We ran SOGGA on the Hf(Y) defect in YScIr in P31m (1 in every 9 substituted) and found that its density of states N(E) averaged over approximately E_F ± 0.4 eV is 0.984 states/eV per atom.
When CsLiMgS2 in I-4m2 is calculated with SCAN+rVV10, the effective mass of electrons is 0.46 m0.
When the (110) surface plane of VMo in Pm-3m (slab thickness = 8.6 Å) is calculated with LDA (remark: doubtful: it includes the strain energy of another functional's geometry), the γ_surf is 3.21 J m-2.
When the (001) surface plane of MoPd12 in Im-3 (slab thickness = 7.3 Å) is calculated with r²SCAN+SOC (remark: doubtful: it includes the strain energy of another functional's geometry), the γ_surf is 1.81 J m-2.
We ran LDA on Mn4Fe3RuNi4Ga4 in P-43m and found that its calculated E_gap is 0.00 eV.
We ran SCAN+rVV10 on Mg2Y4MnCrB2 in I4/mmm (remark: doubtful: it includes the strain energy of another functional's geometry) and found that its ΔE_f is -0.11 eV atom⁻¹.
When the Cl(Se) defect (next to 1 Ge, 3 Li and 2 Zr) in Li2GeZrSe4 in P2/m (1 in every 16 substituted) is calculated with BLYP (remark: doubtful: it includes the strain energy of another functional's geometry), the substitution energy is -0.58 eV.
We ran HSE06 on the Ni(Cu) defect in Co3CuAl4 in P2/m (1 in every 4 substituted) and found that its density of states N(E) averaged over approximately E_F ± 0.4 eV is 0.277 states/eV per atom.
When the P(N) defect in cubic antiperovskite PdCu3N (1 in every 7 substituted) is calculated with r²SCAN, the lattice parameter a is 3.892 Å, the doped-site bond distance d_avg, averaged over the 6 nearest neighbours is 2.143 Å and the relative change in mean atomic volume is 3.825 %.
When Zn5CdS5Se in P2 is calculated with HSE06, the mass per unit volume is 4.403 g/cc, the nearest-neighbor distance averaged over all atoms is 2.378 Å, the lattice parameter a is 5.549 Å, the lattice constant b is 5.548 Å, the lattice constant c is 8.761 Å and the ∠(a, c) of the conventional cell is 108.4 degrees.
We ran vdW-DF3-opt2 on a free-standing 2D crystal of MgAu2F8 in C2/m (1 monolayer) and found that its valence band maximum below the vacuum level is 8.31 eV.
When Rh2PtIn in P4/mmm is calculated with HSE06, the density of states N(E) averaged over approximately E_F ± 0.4 eV is 0.541 states/eV per atom.